beryllium (Be) in P6₃/mmc, #194 (+2.4% uniaxial strain along [0001]) was studied in DFT (PBEsol) (remark: doubtful), where its energy relative to the unstrained structure equals 5.409 meV/atom.
aluminium nitride (AlN) (+3% uniaxial strain along [1-100], other dimensions held) was studied in PET-MAD-S 1.6 (machine-learned potential), where its energy relative to the unstrained structure equals 10.83 meV/atom and its uniaxial stress (+ tensile, − compressive) equals 10.84 GPa.
Within PET-OMAD-S (machine-learned potential), GaYN₂ in P-4m2, #115 (-3% biaxial strain in the (001) plane, other dimensions held) is found to have an energy relative to the unstrained structure of 27.28 meV/atom and a mean biaxial stress (tension positive) of -10.38 GPa.
Within DFT (PBE), alpha-germanium(II) telluride (-2% uniaxial strain along [1-100]) is found to have an energy relative to the unstrained structure of 2.337 meV/atom and a uniaxial stress (+ tensile, − compressive) of -1.250 GPa.
AlGaO₃ in R3m, #160 (+0.5% biaxial strain in the (0001) plane) was studied in rev-vdW-DF2, where its energy relative to the unstrained structure equals 0.358 meV/atom and its mean biaxial stress (tension positive) equals 0.775 GPa.
ZnCdSe₂ in P-4m2, #115 (-1% uniaxial strain along [001]) was studied in PBE+D3, where its energy relative to the unstrained structure equals 0.266 meV/atom and its uniaxial stress (+ tensile, − compressive) equals -0.332 GPa.
rhombohedral elemental antimony (+2% biaxial strain in the (0001) plane, other dimensions held) was studied in DFT (PBE), where its energy relative to the unstrained structure equals 8.778 meV/atom and its mean biaxial stress (tension positive) equals 2.080 GPa.
β-elemental tin (-0.8% biaxial strain in the (001) plane) was studied in GFN1-xTB (tight binding), where its energy relative to the unstrained structure equals 2.364 meV/atom and its mean biaxial stress (tension positive) equals -2.157 GPa.